Calculations on Dy4Ni13C4 [Cmmm, orthorhombic] with r²SCAN yield a ratio of absorption cross-section to particle volume for a small sphere suspended in water at wavelengths of 400 to 700 nm of 18 μm²/μm³ and a ratio of absorption cross-section to particle volume for a small sphere suspended in water at wavelengths of 700 to 1350 nm of 5.7 μm²/μm³.

With r²SCAN, we obtain for Hf2S3 [C2/m, monoclinic] a Hf–S nearest-neighbor distance of 2.50 Å.

With r²SCAN, we obtain for CaMg2FeH8 [P-3m1, trigonal] an electron effective mass of 0.84 m_0.

Calculations on C4H6N4O7 [P-1, triclinic] with r²SCAN+rVV10 yield an energy above hull (E_hull) of 616 meV/atom, an E_coh per atom of 4.28 eV atom⁻¹ and a mass density of 1.92 g/cc.

With r²SCAN, we obtain for AuInSnSe3 [Cmcm, orthorhombic] an electronic band gap at the r2SCAN level without SOC of 0.41 eV.

Calculations on K3Zn2PtO6 [C2/m, monoclinic] with r²SCAN yield a V/N of 12.8 Å³/atom.

With r²SCAN, we obtain for GdZn3N3 [P6_3/mmc, hexagonal] a Zn–N nearest-neighbor distance of 1.98 Å and a Gd–N nearest-neighbor distance of 2.43 Å.

Calculations on SrYPt10 [Pmmm, orthorhombic] with r²SCAN yield a ratio of absorption cross-section to particle volume for a small sphere suspended in water at wavelengths of 400 to 700 nm of 15 μm²/μm³ and a ratio of absorption cross-section to particle volume for a small sphere suspended in water at wavelengths of 700 to 1350 nm of 4.0 μm²/μm³.

Calculations on Cu5Zn2Ge [I4/mmm, tetragonal] with r²SCAN yield an elastic modulus c11 of 192 GPa, an elastic modulus c12 of 84.0 GPa, an elastic modulus c13 of 137 GPa, an elastic modulus c33 of 151 GPa, an elastic modulus c44 of 84.2 GPa and an elastic modulus c66 of 53.3 GPa.

With r²SCAN+rVV10, we obtain for RbAuBr3 [C2/m, monoclinic] a shear modulus G of 5.9 GPa, an elastic modulus of 16.1 GPa, a Poisson coefficient of 0.35, a mass density of 5.35 g/cc, a modulus of hydrostatic compression of 17.8 GPa and a universal anisotropy index (5G_V/GR + KV/KR − 6) of 4.1.

Calculations on Na2SrZnAs2 [Pmc21] with r²SCAN shifted to the HSE06 gap yield a computed excess of the optical onset over the energy gap of 0.19 eV, a direct absorption onset at α = 10 μm⁻¹ of 2.24 eV, an α_dir(589 nm) of 8.5 per μm and an ideal solar cell efficiency for a 0.5 μm thick absorber with direct absorption only of 18.8 %.

Calculations on AgScW2O8 [C2/c, monoclinic] with r²SCAN yield a first-order pressure coefficient of the electronic gap of -34.5 meV/GPa, a computed volumetric deformation potential of the energy gap of 4.36 eV, a computed change in the smallest direct energy gap per unit volumetric strain of 3.96 eV and a modulus of hydrostatic compression of 126 GPa.